First-principles data

r²SCAN predicts that Au$_3$Ag$_2$In (P$\bar{6}$m2) (+2.25% shear strain between [11-20] and [0001]) has a N(E) within ~0.2 eV of E$_F$ of 0.264 states/eV per atom, a strain energy of 1.091 meV/atom and a shearing stress of 0.722 GPa.
WC gives Ti$_4$TaCo$_3$ (P4/mmm) (+1.6% uniaxial strain along [110], other dimensions held) a N(E) within ~0.2 eV of E$_F$ of 1.037 states/eV per atom.